When CaMg2Ni2 (space group I4/mmm) is calculated with r²SCAN, the nearest neighbours (Ni–Ni) is 2.24 Å, the nearest neighbours (Mg–Ni) is 2.63 Å and the nearest neighbours (Ca–Ni) is 3.14 Å.